DFT results

DFT (r2SCAN) predicts that Sc2ZnSnO6 (scandium zinc tin oxide) (R3) (-1% uniaxial strain along [0001]) has an avg. transverse strain εT of 0.243 %.
DFT (r2SCAN) gives BaCu3O4 (barium copper oxide) (Cmmm) (+4.5% uniaxial strain along [001]) an avg. transverse strain εT of -0.348 %.
DFT (r2SCAN) gives Mo2Ag2Cu (I4mm) (+2.4% uniaxial strain along [001]) an avg. transverse strain εT of -0.768 %.
DFT-PBEsol gives VFeSb (vanadium iron antimonide) (P63/mmc) (+1.5% uniaxial strain along [1-100]) an avg. transverse strain εT of -0.538 %.
DFT (r2SCAN) predicts that CuAu-ordered In0.5Ga0.5P (P-4m2) (+1% uniaxial strain along [001]) has an avg. transverse strain εT of -0.329 %.
DFT (r2SCAN) predicts that ordered SnS0.25Se0.75 (R-3m) (-2.4% uniaxial strain along [1-100]) has an avg. transverse strain εT of 0.767 %.
DFT (r2SCAN) gives layered LiCoO2 (R-3m) (+3.6% uniaxial strain along [1-100]) an avg. transverse strain εT of -0.753 %.
rev-vdW-DF2 predicts that 2H-MoTe2 (P63/mmc) (+2.25% uniaxial strain along [1-100]) has an avg. transverse strain εT of -0.482 %.
DFT-PBEsol predicts that ordered Sc0.5Al0.5N (R3m) (+1% uniaxial strain along [0001]) has an avg. transverse strain εT of -0.247 %.
r²SCAN+D3(BJ) gives ordered PtSe1.2Te0.8 (P3m1) (+2.25% uniaxial strain along [11-20]) an avg. transverse strain εT of -0.886 %.
DFT-PBEsol gives Ta2W2MoN5 (tantalum tungsten molybdenum nitride) (P3m1) (+2.4% uniaxial strain along [0001]) an avg. transverse strain εT of -0.611 %.
DFT (r2SCAN) gives AlBNP (P3m1) (-1% uniaxial strain along [1-100]) an avg. transverse strain εT of 0.161 %.
DFT-PBEsol gives YScAlN3 (yttrium scandium aluminum nitride) (P3m1) (+2% uniaxial strain along [0001]) an avg. transverse strain εT of -0.359 %.
hybrid DFT (HSE06) gives ordered In0.5Al0.5Sb (R3m) (+1.6% uniaxial strain along [11-20]) an avg. transverse strain εT of -0.403 %.
r²SCAN+D3(BJ) gives ordered HfSe1.5Te0.5 (P3m1) (-0.75% uniaxial strain along [1-100]) an avg. transverse strain εT of 0.144 %.
DFT (r2SCAN) gives ScAlCO (P63mc) (+0.8% uniaxial strain along [1-100]) an avg. transverse strain εT of -0.156 %.